First-principles data

When the reaction WF6 → WF5* + F* at a full inhibitor layer of bis(dimethylamino)dimethylsilane (bound by SiMe2(NMe2)2 + H* → SiC4H12N* + C2H7N; 1.8 per nm²) on amorphous Al2O3 with 7.2 OH per nm² (1.11 nm² cell) is calculated with r2SCAN+rVV10 (remark: not checked against measurements; a product has no bond to the surface, and might desorb; a surface atom is drawn up, over an unknown barrier; one patch of a glass that a learned potential made; other bonds change too; the slab has a lower form), the reaction energy from the separated reactants to the adsorbed products is -2.30 eV.
When the H2O* → OH* + H* step on ruthenium/silicon-terminated CsCl-type RuSi(110) is calculated with harmonic transition-state theory on RPBE//rev-vdW-DF2, the log10(k1/s⁻¹), forward step, T = 200 °C is 4.0, the log10(k1/s⁻¹), forward step, T = 300 °C is 5.3, the log10(k1/s⁻¹), forward step, T = 400 °C is 6.3, the log10 of the reverse reaction rate per site in s⁻¹ at unit coverages and 300 °C is 3.3 and the log10 of the reactive sticking probability at 300 °C is -9.5.
We ran r2SCAN-D4//ωB97X-D3(BJ) on the gas-phase ion-pair formation e⁻ + SnCl(NMe2) → SnCl⁺ + NMe2⁻ + e⁻ (remark: not checked against measurements) and found that its reaction threshold energy from thermochemistry at 0 K is 9.47 eV.
We ran LDA on CaTiO3 perovskite ((001) film at +2% biaxial strain, space group Pmn21, pseudocubic axes a ≤ b, single domain at 0 K and fixed strain) (remark: the same calculation in r2SCAN+rVV10 missed its lab check; the cell is polar, so this may be a frozen ferroelectric's response; r2SCAN+rVV10 overestimates undoped CaTiO3's permittivity) and found that its lowest eigenvalue of ε(0) is 72.8, its middle eigenvalue of the static dielectric tensor is 78.6 and its largest principal zero-frequency dielectric constant is 103.
We ran transition-state theory on rev-vdW-DF2//r2SCAN+rVV10 on the reaction Hf(NMe2)4 → HfC8H24N4(H)* (in which the surface's O-H bond parts, with what it took from the surface in brackets; Hf(NMe2)4 = tetrakis(dimethylamido)hafnium) on amorphous HfO2 with 6.7 OH/nm² (10 Pa gas pressure, 1.19 nm² cell) (remark: this method missed its lab check on sticking probabilities; from a constrained structure, not a true saddle; includes a rearrangement of the surface; one patch of a glass that a learned potential made; the product can fall back, so it assumes a further step that takes 1 s; with estimated vibrations) and found that its log10 of the net rate per site in s⁻¹ at 150 °C, ignoring competing reactions is 4.1, its log10 of the net rate per site in s⁻¹ at 250 °C, ignoring competing reactions is 1.4, its log10 of the net rate per site in s⁻¹ at 350 °C, ignoring competing reactions is -2.2 and its log10 of the net rate per site in s⁻¹ at 450 °C, ignoring competing reactions is -4.7.
When CCHCHC* → 2 CHC* on Al/Ir-terminated IrAl(110) is calculated with harmonic transition-state theory on optB88-vdW//rev-vdW-DF2 (remark: the same calculation in rev-vdW-DF2 missed its lab check on barriers), the log10(k1/s⁻¹), forward step, T = 200 °C is -4.4, the log10(k1/s⁻¹), forward step, T = 300 °C is -1.2, the log10(k1/s⁻¹), forward step, T = 400 °C is 1.0 and the log10 of the reverse reaction rate per site in s⁻¹ at unit coverages and 300 °C is 3.7.
We ran r2SCAN-D4//ωB97X-D3(BJ) on the gas-phase dissociative electron attachment e⁻ + InMe2(NHMe) → InMe2 + NHMe⁻ (remark: not checked against measurements) and found that its reaction threshold energy from thermochemistry at 0 K is 2.43 eV.
When a stack of α-In2Se3-type Ga2Se3 (fourfold side up), α-In2Se3-type Ga2Se3 (fourfold side up) and α-In2Se3-type Ga2Se3 (fourfold side down) (bottom to top) in AcBbA BaCcB CaAbC stacking (stacking notation starts at the bottom, capitals mark anions) is calculated with r2SCAN+rVV10 (remark: not checked against measurements; rough, as the gap is nearly or fully closed), the VBM with respect to the top-side vacuum level (at 0.32 of the way from Γ to M) is -5.223 eV, the fraction of the VBM probability density in layer 1 from the bottom is 100 %, the fraction of the VBM probability density in layer 2 from the bottom is 0.00 %, the fraction of the VBM probability density in layer 3 from the bottom is 0.00 %, the zone-center conduction-band minimum (CBM) measured from the upper-surface vacuum level is -5.111 eV and the projected weight of the lowest-energy conduction band state on layer 1 from the bottom is 3 %.
When the reaction OH(surface) + HCl(g) → Cl(surface) + H2O(g) on structurally rearranged OH-functionalized amorphous SiO2 surface following OH-to-Cl ligand exchange at 1.4 nm⁻² (cell area 1.45 nm²) is calculated with RPBE//r2SCAN+rVV10 (remark: not checked against measurements; one patch of a glass that a learned potential made), the average reaction energy from zero to this coverage is 0.12 eV and the mean energy of reaction for raising the coverage from 0.7 per nm² to this value is 0.11 eV.
When Sn-doped Ge (Fd-3m, 2.0×10²⁰ cm⁻³, 0.463 at.% substitutional Sn) (periodically doped with neutral impurities, r2SCAN cell parameters from before doping, excluding SOC, CB edge read at the L point) is calculated with LAK on r2SCAN geometries (remark: not checked against measurements), the doped-to-undoped conduction band velocity ratio at the filling level for one electron per dopant, corrected for supercell band folding is 1, the spectral weight of the unfolded conduction band at the hypothetical EF for n = N_dopant is 99 %, the Sn character of the CB (at EF for 1 e⁻ per dopant) is 0.3 % and the wavefunction weight of the undoped conduction band on the replaced atom, at the nominal Fermi level for one electron per impurity atom is 0.5 %.
When a Cd-for-Al substitution (CdAl) in alpha-AlF3 in R-3c, #167 is calculated with DD-RSH-CAM (remark: this charge state isn't settled), the minimum Cd–F interatomic distance in charge state +1 is 1.95 Å, the magnitude of the Cd displacement from its lattice site for defect charge +1 is 0.01 Å, the minimum Cd–F interatomic distance in charge state 0 is 1.94 Å, the magnitude of the Cd displacement from its lattice site for defect charge 0 is 0.01 Å, the minimum Cd–F interatomic distance in charge state -1 is 2.10 Å and the magnitude of the Cd displacement from its lattice site for defect charge -1 is 0.00 Å.
When gaseous NbF4(NHMe) (name: tetrafluoro(methylamido)niobium) is calculated with ωB97X-D3(BJ), the zero point energy (ZPE) is 1.738 eV.
When N on O's site in MgO in Fm-3m (in its lowest form at each charge) is calculated with DD-r2SCAN (remark: the supercell may bias an open shell's anisotropy; not checked against measurements), the biaxial strain coefficient of the formation energy, (001) plane, tensile strain positive, charge state q = 0 is -49 meV/%, the strain derivative of the defect formation energy for uniaxial stress along [110] (tensile strain positive), charge state 0, minimum over defect orientations is -45 meV/% and the strain sensitivity of the defect formation energy under [110] uniaxial tensile stress, signed maximum over orientations (q = 0) is -1 meV/%.
We ran detailed balance with unit sticking on rev-vdW-DF2 on Ni(acac)2 adsorbed on Si-terminated NiSi2(111) (acac: acetylacetonate) (remark: this method missed its lab check on binding energies) and found that its log10(k_des/s⁻¹) at 200 °C is -0.3, its log10(k_des/s⁻¹) at 300 °C is 2.9 and its log10(k_des/s⁻¹) at 400 °C is 5.2.
When the fcc-Ir(111)/bcc-Mo(110)/fcc-Ir(111) double interface enclosing 7 atomic planes of Mo (bottom/middle/top, surface cell ratio 15:14:15, ε_max = 1.4%, in-plane rotation of close-packed rows between adjacent crystals 11° (lower interface), 11° (upper interface), leads co-oriented) is calculated with RPBE (remark: the same calculation in r2SCAN missed its lab check; an idealized interface), the work of adhesion between the molybdenum and the upper iridium is 4.42 J/m^2.
When a Si dangling bond (backed by three Si, a centre of the Pb family) near the interface of SiO2 on Si0.75Ge0.25(110) coherently strained to Si (0.8 angstroms inside the Si0.75Ge0.25 from interface 2) is calculated with TASK (remark: one site in one model; one charge is only metastable; the same calculation in HSE06 failed its lab check on Si and SiC), the defect transition level (+1/0) above EV of Si0.75Ge0.25 is -0.26 eV.
When a Ga atom (bonded to 4 O; 3.36 Å from the defect) at an O vacancy (charge +2; the missing O was bonded to 2 In and 2 Zn; nearest metals Zn at 2.0 Å, In at 2.4 Å, In at 2.4 Å, Zn at 3.0 Å and Ga at 3.4 Å) in In-Ga-Zn oxide (amorphous, 1:1:2 metal atomic ratio) is calculated with HSE06 on r2SCAN geometries (remark: such values missed their lab check; a learned potential made the glass; includes a lasting rearrangement of the glass), the ⁷¹Ga quadrupolar coupling constant C_Q is -20.6 MHz.
We ran harmonic transition-state theory on rev-vdW-DF2 on the reaction CH3C* → CH2C* + H* on Si/Ti-terminated C54-TiSi2(131) (axes a < b < c) (remark: this method missed its lab check on barriers) and found that its log10(k1/s⁻¹), forward step, T = 200 °C is 8.0, its log10(k1/s⁻¹), forward step, T = 300 °C is 8.9, its log10(k1/s⁻¹), forward step, T = 400 °C is 9.4 and its log10 of the reverse reaction rate per site in s⁻¹ at unit coverages and 300 °C is 9.5.
We ran RPBE//rev-vdW-DF2 on the step in which adsorbed Al(CH3)3 and adsorbed ScBr3 react to give adsorbed Al(CH3)3Br and adsorbed ScBr2 on Al/Sc-terminated Al3Sc(111) (remark: this method puts whole depositions too far uphill; an adsorbate has partly split) and found that its reaction energy relative to isolated adsorbed species, without coadsorbate interactions is 0.90 eV.
We ran ωB97M-V/SMD//B3LYP-D4 with no outer waters on the aqueous [Co(H2P2O7)(H2O)4] complex (octahedral, quartet, ligand bound by 2 phosphoryl O, protonated at phosphoryl O ×2; ligand, in any protonation state: pyrophosphate) and found that its IAO-derived charge on the cobalt atom is 1.42 e, its net charge on the H2P2O7 ligand from IAO population analysis is -1.67 e, its average IAO charge per water ligand is 0.06 e, its intrinsic atomic orbital (IAO) charge of the most positive hydrogen is 0.440 e and its spin population on Co is 2.80.
We ran r2SCAN on the Li interstitial (Li_i) in α-quartz GeO2 in P3_121, #152 (remark: this charge state isn't settled) and found that its minimum Li–O interatomic distance in charge state 0 is 1.88 Å.
When the gas-phase reaction Ti(nPr)(NMe2)3 → TiH(NMe2)3 + propene is calculated with CCSD(T)//PBE0-D3(BJ) (remark: not checked against measurements), the ΔH‡_298K for a single step is 143.0 kJ/mol.
We ran CCSD(T)//PBE0-D3(BJ) on the gas-phase reaction HfCp2Me2 + H2O → HfCp2Me(OH) + CH4 (remark: not checked against measurements; the barrier from the reactants' complex may be much higher) and found that its one-step enthalpic barrier at 298 K, measured from the isolated reactants is 35.5 kJ/mol.
We ran r2SCAN on r2SCAN+rVV10 geometries on a Cl atom (bonded to Si of the surface) of reacted Cl2 (split into Cl (on Si) and Cl (with no bond to the surface)) on Si(100)(2×1) with 0.5 ML NH2 and 0.5 ML H paired on each dimer, with NH2 confined to one side of the row (adsorption density 0.85 nm⁻²) (remark: other products may be lower) and found that its initial-state Bader charge of Cl (no core hole) is -0.78 e, its QTAIM charge of Cl in the presence of the core hole, including the hole's charge is -0.04 e and its number of electrons gained by the adsorbate on core-hole formation from Bader analysis, which overestimates the charge transfer is 0.23.